{"formula": "V4InC2Sb(11-20) slab", "sg": "P-6m2, hexagonal", "case": "t_film = 7.7 Å", "xc": "PBEsol", "γ_surf [J m⁻²]": 2.20}
{"formula": "Rh2MoO6(001) slab", "sg": "P42/mnm, tetragonal", "case": "t_film = 4.5 Å", "xc": "LDA", "remark": "doubtful: it includes the strain energy of another functional's geometry", "γ_surf [J m⁻²]": 2.45}
{"formula": "HfTa2Nb2C5(001) slab", "sg": "C2/m, monoclinic", "case": "t_film = 10.0 Å", "xc": "MACE-MPA-0 (machine-learned potential)", "γ_surf [J m⁻²]": 2.44}
{"formula": "Ca2Ag", "sg": "I4/mmm", "case": "(100) surface, 9.2 Å film", "xc": "r2SCAN+SOC", "remark": "doubtful: it includes the strain energy of another functional's geometry", "γ_surf [J m⁻²]": 0.75}
{"formula": "Mg3Sc3Pd2Au(10-10) slab", "sg": "P-62m, hexagonal", "case": "t_film = 6.2 Å", "xc": "r2SCAN", "γ_surf [J m⁻²]": 1.28}
{"formula": "Y2Rh2Zn(010) slab", "sg": "C2/c, monoclinic", "case": "t_film = 8.0 Å", "xc": "r2SCAN+SOC", "remark": "doubtful: it includes the strain energy of another functional's geometry", "γ_surf [J m⁻²]": 1.49}
{"formula": "FeN2", "sg": "Pnnm", "case": "(010) surface, 6.8 Å film", "xc": "r2SCAN", "γ_surf [J m⁻²]": 1.97}
{"formula": "ZrAuIn", "sg": "F-43m", "case": "(110) surface, 6.8 Å film", "xc": "PBEsol", "γ_surf [J m⁻²]": 1.78}
{"formula": "V2CrMn", "sg": "Fm-3m", "case": "(110) surface, 4.0 Å film", "xc": "LDA", "remark": "doubtful: it includes the strain energy of another functional's geometry", "γ_surf [J m⁻²]": 3.45}
{"formula": "Sc4CoPd2Zn(10-10) slab", "sg": "R-3m, rhombohedral", "case": "t_film = 5.3 Å", "xc": "PBEsol", "γ_surf [J m⁻²]": 1.56}
{"formula": "CuZnTe2(11-20) slab", "sg": "P3m1, trigonal", "case": "t_film = 6.2 Å", "xc": "SevenNet-0 (machine-learned potential)", "γ_surf [J m⁻²]": 0.21}
{"formula": "FePtCu2(110) slab", "sg": "P4mm, tetragonal", "case": "t_film = 5.7 Å", "xc": "EAM (force field)", "γ_surf [J m⁻²]": 2.07}
{"formula": "MnCr2TaO8(100) slab", "sg": "Cmmm, orthorhombic", "case": "t_film = 9.5 Å", "xc": "r2SCAN+rVV10", "remark": "not the ground state; doubtful: it includes the strain energy of another functional's geometry", "γ_surf [J m⁻²]": 1.36}
{"formula": "MoMnAs", "sg": "F-43m", "case": "(110) surface, 5.9 Å film", "xc": "PBEsol", "remark": "doubtful", "γ_surf [J m⁻²]": 2.42}
{"formula": "NbFeNiGa(100) slab", "sg": "I-4m2, tetragonal", "case": "t_film = 5.8 Å", "xc": "PET-OMat-S (machine-learned potential)", "γ_surf [J m⁻²]": 2.07}
{"formula": "Pd2NiGe4(11-20) slab", "sg": "R-3m, rhombohedral", "case": "t_film = 5.8 Å", "xc": "HSE12s", "remark": "doubtful: it includes the strain energy of another functional's geometry", "γ_surf [J m⁻²]": 0.93}
{"formula": "ordered PbSe0.75Te0.25(001) slab", "sg": "P21/m, monoclinic", "case": "t_film = 10.1 Å", "xc": "PET-OMat-S (machine-learned potential)", "γ_surf [J m⁻²]": 0.29}
{"formula": "B1 americium monophosphide(001) slab", "case": "t_film = 14.0 Å", "xc": "LDA", "γ_surf [J m⁻²]": 1.04}
{"formula": "Bi2S2Se(010) slab", "sg": "Immm, orthorhombic", "case": "t_film = 11.1 Å", "xc": "LDA", "remark": "doubtful: it includes the strain energy of another functional's geometry", "γ_surf [J m⁻²]": 0.26}
{"formula": "MgZrNi2", "sg": "Amm2", "case": "(010) surface, 10.1 Å film", "xc": "r2SCAN+rVV10", "γ_surf [J m⁻²]": 1.94}
{"formula": "ScOsGe(10-10) slab", "sg": "P-62m, hexagonal", "case": "t_film = 18.0 Å", "xc": "r2SCAN", "γ_surf [J m⁻²]": 2.25}
{"formula": "Zr2TiN", "sg": "Immm", "case": "(100) surface, 8.2 Å film", "xc": "MACE-MPA-0 (machine-learned potential)", "γ_surf [J m⁻²]": 1.95}
{"formula": "V7Pt(100) slab", "sg": "I4/mmm, tetragonal", "case": "t_film = 10.5 Å", "xc": "MEAM (force field)", "γ_surf [J m⁻²]": 2.71}
{"formula": "Cd2GeSe4", "sg": "I-42m", "case": "(101) surface, 15.7 Å film", "xc": "PBEsol", "γ_surf [J m⁻²]": 0.27}